Within r2SCAN meta-GGA, BiGeSbO6 (space group P312) is found to have a density of 7.23 g/cm³ and a cohesive energy of 4.47 eV/atom. Al4Au2OsRuCo (space group No. 63) was studied in r2SCAN meta-GGA, where its density equals 11.32 g/cm³, its energy above competing phases equals 16 meV/atom, its cohesive energy equals 4.98 eV/atom and its states at Fermi level equals 0.24 per eV per atom. Within r²SCAN+rVV10, CsSc4B6O2 (space group R-3m) is found to have a density of 4.45 g/cm³, an energy above competing phases of 113 meV/atom, a cohesive energy of 6.17 eV/atom and a states at Fermi level of 0.17 per eV per atom. ordered Mg0.25Cd0.25Zn0.5S (space group No. 115) was studied in r2SCAN meta-GGA, where its density equals 3.79 g/cm³, its energy above competing phases equals 26 meV/atom and its cohesive energy equals 3.28 eV/atom. NaBTeO5 (space group No. 33) was studied in r2SCAN meta-GGA, where its density equals 4.34 g/cm³, its energy above competing phases equals -3 meV/atom and its cohesive energy equals 4.72 eV/atom. Within r2SCAN meta-GGA, WSi2 (space group Cccm) is found to have a density of 9.93 g/cm³, an energy above competing phases of 41 meV/atom, a cohesive energy of 6.04 eV/atom and a states at Fermi level of 0.03 per eV per atom. When WSi2 (I4/mmm) is measured, the density is 9.86 g/cm³. WSc6O12 (space group No. 148) was studied in r²SCAN+rVV10, where its density equals 5.02 g/cm³, its energy above competing phases equals -15 meV/atom and its cohesive energy equals 7.19 eV/atom. PdIrBa2 (space group No. 164) was studied in r2SCAN meta-GGA, where its density equals 7.92 g/cm³, its cohesive energy equals 4.15 eV/atom and its states at Fermi level equals 0.639 per eV per atom. ScBi2Rb2CsO6 (space group No. 164) was studied in r2SCAN meta-GGA, where its density equals 5.79 g/cm³ and its cohesive energy equals 4.23 eV/atom. Zr36Ni11N12Po (space group Pm) was studied in r2SCAN meta-GGA, where its density equals 7.26 g/cm³, its energy above competing phases equals 26 meV/atom, its cohesive energy equals 6.29 eV/atom and its states at Fermi level equals 0.51 per eV per atom. Within r2SCAN meta-GGA, V8TaSn2GdO28 (space group No. 14) is found to have a density of 3.44 g/cm³, an energy above competing phases of 12 meV/atom and a cohesive energy of 5.94 eV/atom. Within r2SCAN meta-GGA, Ca4Ta2O9 (space group P-3c1) is found to have a density of 5.48 g/cm³, an energy above competing phases of 16 meV/atom and a cohesive energy of 6.65 eV/atom. SrAl4SnO14B4 (space group No. 2) was studied in r2SCAN meta-GGA, where its density equals 3.28 g/cm³, its energy above competing phases equals 109 meV/atom and its cohesive energy equals 6.30 eV/atom. ordered Na0.5Li0.5AlTe2 (space group No. 121) was studied in r²SCAN+rVV10, where its density equals 3.90 g/cm³, its energy above competing phases equals 57 meV/atom and its cohesive energy equals 3.28 eV/atom. Within r2SCAN meta-GGA, In2Pd11Ti7 (space group No. 123) is found to have a density of 9.03 g/cm³, an energy above competing phases of 31 meV/atom, a cohesive energy of 4.71 eV/atom and a states at Fermi level of 0.66 per eV per atom. BiSbO3 (space group No. 62) was studied in r²SCAN+D4, where its density equals 7.26 g/cm³.